First-principles data

Crystal; Symmetry; Method; Remark; Mixing energy relative to Cu2GeSe3 and Cu2GeS3 in the Cc structure [meV/atom]
Cu4 Ge2 S5 Se1; P1, no. 1; DFT (LDA); doubtful: it includes the strain energy of another functional's geometry; 7.783